Computed values

Crystal & Case & Theory & Remark & Rh 3d5/2 core-level binding energy relative to E_F (calibrated against one experimental peak) [eV] & Rh 3d5/2 relative binding energy (substrate line set to zero) [eV] \\
\hline
clean Rh(111) & surface Rh atom (bonded to 9 Rh, and to 2 C and Ru of the adsorbate; 0.3 Å above the adsorbate-free surface's top heavy atom) beside intact adsorbed Ru(EtCp)2, θ = 1.01 nm⁻² & PBEsol ΔSCF on r2SCAN+rVV10 geometries & its lab check passed, but had no case like this; partly dissociated, with a bond stretched by over 18% & 307.05 & -0.17 \\